1. Ag6AlF12 in R-3: DFT-r2SCAN mean net atomic charge of Ag from Bader analysis 1.06 e, mean net atomic charge of Al from Bader analysis 2.63 e, mean net atomic charge of F from Bader analysis -0.75 e
2. La3RuAl3Ge2 in P-62m: DFT-r2SCAN mean net atomic charge of La from Bader analysis 1.37 e, mean net atomic charge of Ru from Bader analysis -2.64 e, mean net atomic charge of Al from Bader analysis 0.67 e, mean net atomic charge of Ge from Bader analysis -1.74 e
3. Ir3PtB3 in R-3: DFT-r2SCAN mean net atomic charge of Ir from Bader analysis -0.34 e, mean net atomic charge of Pt from Bader analysis -0.18 e, mean net atomic charge of B from Bader analysis 0.40 e
4. Ba2CoMnAl2F14 in C2/c: r²SCAN+U mean net atomic charge of Ba from Bader analysis 1.77 e, mean net atomic charge of Co from Bader analysis 1.57 e, mean net atomic charge of Mn from Bader analysis 1.68 e, mean net atomic charge of Al from Bader analysis 2.63 e, mean net atomic charge of F from Bader analysis -0.86 e